Ag-Zr compound AgZr₂ (I4/mmm), on the lattice of CuZr2; PBEsol; density of states N(E) averaged over approximately E_F ± 0.2 eV 0.547 states/eV per atom; avg. Fermi velocity v_F 4.621 10⁵ m/s
ordered Hf₀.₂₅Zr₀.₇₅O₂ (Pm), +1.2% biaxial strain in the (001) plane; PBEsol; lattice constant a 5.442 Å; b lattice parameter 3.452 Å; lattice parameter c 7.550 Å; ρ 6.792 g/cm^3; mean nearest-neighbor separation 2.079 Å; shortest Zr–neighbor distance in the first coordination shell 2.049 Å
NiTa₂O₆ (nickel tantalum oxide) (P1̄); HSE06; magnetization M 0.2 μB per atom
Cu4NCl (P-43m); SevenNet-l3i5 (machine-learned potential); formation energy per atom 0.3 eV/atom